crystal  symmetry  method  V/N [A^3/atom]
SrAl₂Si₂  P3̄m1  r2SCAN meta-GGA  22.6
NaSrAlTeO₆  F4̄3m  r2SCAN meta-GGA  11.1
YSbI  C2/m  r2SCAN+rVV10  36.5
InGaS₃  P3̄m1  r2SCAN+rVV10  22.3
Ta2SiAs2  I-4m2  r2SCAN meta-GGA  16.6
Ce₂N₂BrCl  P4mm  HSE06 hybrid DFT  21.4
KIr2As2  I4/mmm  r2SCAN meta-GGA  21.7
MgH₂F₄  R3̄  r2SCAN+rVV10  9.5
K₃YSi₂O₇  P6₃/mmc  r2SCAN meta-GGA  15.7
TiMnIrSi  F-43m  r2SCAN meta-GGA  12.7
NaLuO₂  P3̄m1  GGA-PBEsol  13.4
Tb₅Ni₂In  I4/mcm  r2SCAN meta-GGA  24.7
Pr₅Fe₂B₆  R3̄m  r2SCAN meta-GGA  16.8
ZrTi₄Te₄  I4/m  DFT-LDA  20.7
Li₄OsH₆  R3̄c  r2SCAN meta-GGA  8.9
NbTc  Pm-3m  GGA-PBE  16.2